DFT results

NaLiMn₂Cl₆ [R3] by DFT-LDA -> K0 39 GPa